Calculated properties

r2SCAN with HSE06 band edges gives the Y3Ir/Al2O3 interface (remark: a learned potential made the glass; doubtful) a Schottky barrier to the valence band of 4.95 eV.
r2SCAN with hybrid band edges gives amorphous Al0.5Ba0.5O1.07N0.12 on GaN (remark: a learned potential made the glass) a valence band offset (VBO, hole barrier) of -0.297 eV.